Calculated properties

r²SCAN+rVV10 predicts that HfFeSr2O6 in C2/m has a volumetric mass density of 6.79 g/cm3, an energy relative to the most stable decomposition products of 60 meV per atom and a cohesive energy of the solid of 6.23 eV atom⁻¹.